* TiGeO4 [Cmcm, No. 63]: r2SCAN average volume per atom 11.6 Å³ per atom